First-principles data

Calculations on an In atom (with a share of the trapped electrons; neighbours O at 2.15, 2.25, 2.31 and 2.47 Å; nearest metal In at 3.02 Å; 2.59 Å from the defect) at interstitial H (charge -1; as a hydroxyl; nearest metals Zn at 2.3 Å, In at 2.5 Å, In at 2.6 Å, In at 2.7 Å and In at 2.9 Å) in melt-quenched amorphous InGaZnO4 (quench rate 270 K/ps) with HSE06 on r²SCAN geometries (remark: such values missed their lab check, which had only other elements; a learned potential made the glass; metals trap two of the electrons, and in HSE06 such forms are almost never as stable as charge +1) yield a QCC C_Q for In-115 of -271 MHz and an asymmetry parameter η of the electric field gradient tensor of 0.45.
With DFT (LDA), we obtain for rutile TiO2 with 1 Mg for Ti and 1 O vacancy in 8 formula units (lowest arrangement found, (101) film clamped to the lattice of IrO2, space group P1, the ideal rutile cell's axes, single domain at 0 K and fixed strain) (remark: the same calculation in r2SCAN+rVV10 missed its lab check; for one orientation of the dopants; the cell is polar, so this may be a frozen ferroelectric's response; r2SCAN+rVV10 missed a lab check of how strain shifts anatase's soft mode; undoped rutile TiO2 comes out much too soft) an out-of-plane induced polarization at 1 MV/cm (softer sense) of 6.26 μC/cm² and a volumetric energy storage density (ESD) at 1 MV/cm across the film thickness in the softer bias polarity of 3.12 J/cm³.